Calculated properties

Crystal  Space group  Case  Method  Remark  Result
low-density a-InGaZnO₄ (ρ = 4.75 g/cm³)  -  Zn atom (bonded to 4 O; 3.49 Å from the defect) at an O vacancy holding two H (charge +2; as one H on metal and a hydroxyl; the missing O was bonded to 2 In, 1 Ga and 1 Zn; nearest metals Ga at 1.9 Å, In at 2.2 Å, In at 2.6 Å, Zn at 2.6 Å and Zn at 3.5 Å)  r2SCAN meta-GGA  such values missed their lab check; a learned potential made the glass; the sign means little, as η is near 1  quadrupole coupling C_Q of ⁶⁷Zn -17.9 MHz; field-gradient asymmetry η 0.93
SiHBr₂(ads) on TiSi₂(021) (C49 structure, Si termination, a < c < b)  -  -  optB88-vdW//rev-vdW-DF2  the same calculation in rev-vdW-DF2 missed its lab check  formation energy (against HBr(g), SiH4(g) and H2(g)) -2.59 eV
CHF₃ on Ru(0001) with every fcc hollow filled by H  -  coverage 0.99 per nm², intact  r2SCAN+rVV10  not checked against measurements  adsorption energy (negative if bound) -0.23 eV
the gas-phase ion-pair formation e⁻ + SiEt(NMe2)2 → SiEt(NMe2)⁺ + NMe2⁻ + e⁻  -  -  PBE0-D3(BJ)//ωB97X-D3(BJ)  not checked against measurements  thermochemical threshold energy at 0 K 9.18 eV
Si2H6 adsorbed on bare MgO(100)  -  coverage 0.71 per nm², intact  rev-vdW-DF2//r2SCAN+rVV10  not checked against measurements  adsorption energy (negative if bound) -0.39 eV
gaseous SbCl2I  -  name: dichloroiodoantimony  ωB97M-V without VV10//ωB97X-D3(BJ)  not checked against measurements  mean static electronic polarizability 15.7 Å³
clean W(110)  -  reaction IMe → C5H7N2* + H* (by C-H scission; IMe = 1,3-dimethylimidazol-2-ylidene), 1.13 nm² cell  r2SCAN+rVV10  -  Bader charge of the reacting C atom at the transition state 0.17 e; Bader charge of the reacting H atom at the transition state -0.12 e
wurtzite AlN with 16.7% Mg and 16.7% Si on the cation sublattice  -  (0001) film at -3% biaxial strain, one quasi-random Al32Mg8Si8N48 cell  r2SCAN meta-GGA  the same calculation in HSE06 missed its lab check  computed band gap (counting any defect levels) 3.65 eV
reaction CH₂OH(g) + e⁻ → CH₂⁺(g) + OH(g) + 2e⁻  -  parent molecule: hydroxymethyl radical  CCSD(T)//ωB97X-D3(BJ)  not checked against measurements  thermochemical threshold energy at 0 K 14.83 eV
hydroxylated monoclinic HfO2(-111), with 2.3 terminal OH and 2.3 bridging OH per nm²  -  Cl atom (bonded to Hf of the surface; accepting an H bond from O) of reacted SiMe3Cl (split into C3H9Si (on O) and Cl (on Hf)), coverage 0.76 per nm²  PBEsol ΔSCF on r2SCAN+rVV10 geometries  its lab check passed, but had no case like this; other products may be lower  core-level Cl 2p3/2 binding energy (from the vacuum level of the adsorbate-free surface, calibrated to one measured line) 203.25 eV
amorphous SiO2 with 4.1 OH per nm²  -  etch step (*O)2Si(OH)2 + H2O(g) → (*O)Si(OH)3 + *OH (H2O breaking the Si-O back bond), at a site where one Si atom starts bonded to O at 1.60, O at 1.63, O at 1.64, O at 1.64 Å, 1.45 nm² cell  rev-vdW-DF2//r2SCAN+rVV10  not checked against measurements; one patch of a glass that a learned potential made; one site of one small amorphous model; the surface is metastable, as it has a lower form  adsorption energy before reaction (negative if bound) -0.53 eV
InAl7N8  Cm  C on N's site, an ordered alloy, on the 2a site with 4 Al neighbours at a mean 1.92 Å, with chemical potentials relative to the elements of 0 eV for C and -0.2 eV for N  r2SCAN with HSE06 band edges  the defect may not keep this charge in a larger cell; an unsure finite-size correction; not checked against measurements  formation energy with Fermi level at valence band top (charge +5) 3.46 eV
isolated neutral Ne–Si atom pair  -  lowest electronic state found, relative to the separate atoms  scalar-relativistic LDA  not checked against measurements  interaction energy (1.4 Å apart) 4.484 eV; interaction energy (1.5 Å apart) 2.931 eV; interaction energy (1.6 Å apart) 1.922 eV; interaction energy (1.8 Å apart) 0.792 eV; interaction energy (2 Å apart) 0.269 eV; interaction energy (2.2 Å apart) 0.036 eV
the gas-phase reaction Hf(vinyl)(OMe)3 → Hf(OMe)3 + vinyl  -  -  CCSD(T)//PBE0-D3(BJ)  not checked against measurements  bond dissociation enthalpy at 298 K 354.9 kJ/mol
diamond cubic Si  Fd3̄m  pair made of the Fe interstitial and substitutional B, charge 0, spin 3/2, about C3v symmetry, nucleus: Fe with 1 B at 2.26 Å and 9 Si at 2.40 to 2.81 Å, part of the defect and with the most spin  HSE06 hybrid DFT  transition-metal guests' couplings missed their lab check; the orbital term is left out, and may be large  principal ⁵⁷Fe hyperfine value (smallest in size) -9.65 MHz; principal ⁵⁷Fe hyperfine value (middle in size) -17.6 MHz; principal ⁵⁷Fe hyperfine value (largest in size) -17.6 MHz; core-polarization part of the isotropic ⁵⁷Fe hyperfine coupling -29.4 MHz
amorphous 4:2:3 indium-gallium-zinc oxide  -  O atom (bonded to 4 In; 2.74 Å from the defect) at interstitial H (charge -1; as a hydroxyl; nearest metals Zn at 2.5 Å, In at 2.5 Å, In at 2.5 Å, In at 2.7 Å and Zn at 2.9 Å)  HSE06 on r2SCAN geometries  such values missed their lab check; a learned potential made the glass; it may ionize in a larger cell; metals trap two of the electrons, and in HSE06 such forms are almost never as stable as charge +1  quadrupole coupling C_Q of ¹⁷O -2.43 MHz
amorphous TiO₂ with 4.1×10¹⁴ OH/cm²  -  reaction O-H* + Hf(NMe2)4 → O-Hf(NMe2)3* + HNMe2 (Hf(NMe2)4 = tetrakis(dimethylamido)hafnium) at a full inhibitor layer of butanethiol (bound by BuSH + OH* → C4H9S* + H2O; 2.7 per nm²), 1.46 nm² cell  r2SCAN+rVV10  not checked against measurements; a lower path may exist; a surface atom is drawn up, over an unknown barrier; from a constrained structure, not a true saddle; one patch of a glass that a learned potential made; the top may be a constrained point on the way into the layer  transition-state energy (relative to the separated reactants) -0.52 eV; shift of the transition-state energy by the inhibitor (inhibited less uninhibited surface, each at its best site) 1.67 eV
Ti(N(CH3)2)2 adsorbed on Si/Ti-terminated Ti5Si3(0001)  -  -  rev-vdW-DF2  this method missed its lab check; the program warned about an electronic state  formation energy (against Ti(s), CH4(g), NH3(g) and H2(g)) 0.47 eV
β-Si₃N₄  -  pair made of an O substitutional on N and a Mg substitutional on Si, charge 0, spin 1/2, on the N site with 3 Si at a mean 1.74 Å, about C1 symmetry, nucleus: Mg with 3 N at 1.91 to 2.00 Å and 1 O at 1.96 Å, part of the defect, 2.0 Å from the atom with the most spin  HSE06 hybrid DFT  the isotropic part lacks core polarization  isotropic ²⁵Mg hyperfine coupling a 3.12 MHz; axial ²⁵Mg hyperfine coupling b (A∥ = a + 2b) -0.17 MHz
alpha-Ga₂O₃  -  O vacancy, charge +2, no free-carrier scattering, averaged over directions  HSE06 (partly with r2SCAN force constants) + T-matrix and Boltzmann transport  the same calculation in r2SCAN missed its lab check on dopants that give free carriers; the defect's scattering is probably a little low; the change in the bonds probably reaches beyond the atoms calculated; a lower structure may have been missed; this charge state may not be the stable one  lattice thermal conductivity at 300 K (1e17 defects/cm³) 14.7 W/(m K); lattice thermal conductivity at 300 K (1e18 defects/cm³) 14.7 W/(m K); lattice thermal conductivity at 300 K (1e19 defects/cm³) 14.4 W/(m K); lattice thermal conductivity at 300 K (1e20 defects/cm³) 12.6 W/(m K); lattice thermal conductivity at 300 K (1e21 defects/cm³) 7.14 W/(m K)
Rh  Fm-3m  open step along [11-2] on the (111) surface, unreconstructed, one layer high, from the vicinal (243) surface with terraces 8.0 Å wide  LDA on rescaled PBEsol geometries  such dipoles came out smaller than the few measured ones  step dipole moment per period (positive if it lowers the work function) 0.363 D
amorphous indium zinc oxide with an atomic In:Zn ratio of 5:1  -  O atom (bonded to 4 In; 3.53 Å from the defect) at an O vacancy holding one H (charge +1; as H on metal; the missing O was bonded to 3 In; nearest metals In at 2.1 Å, In at 2.3 Å, In at 2.5 Å, In at 3.1 Å and In at 3.2 Å)  r2SCAN meta-GGA  not checked against measurements; a learned potential made the glass; without the cell's charged background, about 0.2 eV higher per unit of positive charge; with the core hole its sign may differ  initial-state O 1s binding-energy shift (relative to its element's mean in the defect-free film) 0.59 eV; initial-state O 1s binding-energy shift (relative to the same atom without the defect) -0.05 eV
BCl₃ on the clean rutile SnO₂(110) surface  -  coverage 0.78 per nm², reacted: split into BCl2 (on O and Sn) and Cl (on Sn), 1 B-Cl bond opened  HSE06-D3//r2SCAN+rVV10  not checked against measurements; depends on the slab's thickness; other products may be lower  reactive adsorption energy from the gas (negative if exothermic) -3.30 eV
loss of one Br atom from adsorbed BBr₃ to the Mo(110) surface, leaving BBr₂* and Br*  -  -  rev-vdW-DF2  the saddle is mainly another motion than the bond's breaking; a reactant or product has no intact minimum  B-Br distance in the transition state (breaking bond) 1.89 Å; magnitude of the transition state's imaginary frequency (rigid slab) 32 cm-1; net Bader charge on the adsorbate in the transition state -0.14 e; zero-point correction to the forward barrier -0.01 eV